Computed values

When phenylphosphonic acid adsorbed on methylated a-SiO2 slab modeling SiOCH, bearing 2.8 Si-CH3 groups and 1.4 OH groups per nm² (surface cell area 1.45 nm², p = 10 Pa) is calculated with transition-state theory on rev-vdW-DF2//r2SCAN+rVV10 (remark: not checked against measurements; one patch of a glass that a learned potential made; the slab may have a lower form), the log10 of the fractional coverage of physisorbed or chemisorbed intact molecules in equilibrium with the gas at 250 °C, not counting reactions is -3.1. We ran RPBE//r2SCAN+rVV10 on the reaction Ge (second layer) + Si (top layer) → Ge (top layer) + Si (second layer) (direct exchange between the top two layers; the two bonded atoms swap places directly, with no adatom or vacancy to help) on H-covered Si(001)-2×1 (2.36 nm² cell) (remark: not checked against measurements; a bare dimer is flat rather than buckled in some state) and found that its reaction energy is 0.09 eV.